DFT results

| crystal | system | theory | result |
|---|---|---|---|
| gaseous ZnF | name: zinc monofluoride | ωB97X-D3(BJ) | Zn-F distance 1.792 Å |
| transition structure for formation of Al(C2H5)F2 and Zn(C2H5)F via gas-phase ligand exchange of AlF3 with Zn(C2H5)2 | singlet path | ωB97X-D3(BJ) | Zn-F distance (forming bond) 2.18 Å; Zn-F Mayer bond order (forming bond) 0.24 |